Simulation summary

Within r2SCAN, Ba2O6ScSn (Fm-3m, No. 225) is found to have a cell length a of 8.317 angstrom.
Within HSE06, neutral antisite Ga on the Sb sublattice in AlGa3P3Sb (Pmm2, No. 25) (32-atom supercell, elemental reference states) (remark: doubtful: it includes the strain energy of another functional's geometry) is found to have a defect formation enthalpy ΔHf of 1.15 eV.
Cu2Se3Si (100) (Imm2, No. 44) (11.7 Å thick film) was studied in LDA, where its electron affinity equals 4.73 eV.
Within PBEsol+DMFT, FeNi (110) (I41/amd, No. 141) (9.9 Å thick film) is found to have a calculated band-gap energy of 0.00 eV.
Within rev-vdW-DF2, Ti on the Ba site in NiAs-type BaO (P63/mmc, No. 194) (substituted fraction x = 1/18) (remark: doubtful: it includes the strain energy of another functional's geometry) is found to have an energy of substitution of 1.90 eV.
A neutral vacancy on the Pd sublattice in Pd4Ti4Zn (I4/mmm, No. 139) (27-atom supercell, elemental reference states) was studied in PBEsol, where its defect formation enthalpy ΔHf equals 2.48 eV.
BeCd2MgTe4 (010) (Cm, No. 8) (6.6 Å thick film) was studied in HSE06, where its calculated smallest direct gap equals 2.614 eV.
Within PBEsol, FeMnTa2 (Fm-3m, No. 225) is found to have an elastic modulus C12 of 178.8 GPa, an elastic modulus C44 of 84.71 GPa, a largest on-site spin moment of 0.900 Bohr magnetons, a Poisson's ratio (Voigt–Reuss–Hill average) of 0.335, a longitudinal sound speed in the polycrystalline material of 5.148 km s⁻¹ and an aggregate shear-wave velocity VS of 2.566 km s⁻¹.
A thin (11-20)-oriented layer of CoFe3Ni (thickness ≈ 7 Å, Ru substituted for the outermost Fe) was studied in r2SCAN, where its calculated band-gap energy equals 0.00 eV.
Al3As2InSb2 (11-20) (P3m1, No. 156) (10.6 Å thick film) was studied in PBEsol, where its IP equals 4.83 eV.
InAl4Sb5 (I-4m2) was studied in PET-MAD-S 1.6 (machine-learned potential), where its softest optical mode frequency at q = 0 (negative if unstable) equals 40.70 cm^-1.
Within optPBE-vdW, a neutral vacancy on the C sublattice (site 2 of 2) in Al2C3V5 (R-3m, No. 166) (calculated in a cell of 40 atoms) is found to have a DOS within ~0.4 eV of EF of 0.552 states/eV per atom.